{"formula": "Mg2 Yb1", "sg": "P63/mmc", "xc": "DFT-r2SCAN", "second-order elastic constant C11 [GPa]": 67.4, "second-order elastic constant C12 [GPa]": 19.9, "second-order elastic constant C13 [GPa]": 14.7, "second-order elastic constant C33 [GPa]": 74.5, "second-order elastic constant C44 [GPa]": 20.3}
{"formula": "In4 Ni2 Sc5", "sg": "Pbam", "xc": "DFT-r2SCAN", "average net Bader charge per Sc atom [e]": 1.43, "average net Bader charge per Ni atom [e]": -1.45, "average net Bader charge per In atom [e]": -1.06}